Simulation summary

- monoclinic IrBiO4(001) slab (space group #14), 11.0 Å film: vdW-DF-cx work function 5.2 eV
- hexagonal IrZnIn2(0001) slab (space group #194), 8.6 Å film: DFT (PBEsol) work function 3.8 eV